DFT results

Crystal; System; Functional; Remark; Result
(101) surface of α-cristobalite SiO2 with 4.9 Q³ silanols/nm²; band of the O-H stretch of hydrogen-bonded OH bonded to Ta (one mode per cell) at the reacting site before the step Ta-O-H* + HfCl4 → Ta-O-HfCl3* + HCl (earlier: TaCl5 binds at O-H and loses Cl as HCl, then H2O replaces the grafted group's Cl with OH, releasing HCl (four times)), A_cell = 1.6 nm²; DFT-PBEsol; -; mean length of the stretching bonds 0.997 Å
the reaction Pt(cyclo[CCHCHCHCH])* → Pt* + cyclo[CCHCHCHCH]* on Pt(111); -; harmonic transition-state theory on r2SCAN+rVV10//rev-vdW-DF2; "the same calculation in rev-vdW-DF2 missed its lab check on barriers; the saddle has no imaginary mode on a rigid slab"; log10 of the backward rate constant in s⁻¹ (300 °C, per site at unit coverages) 9.4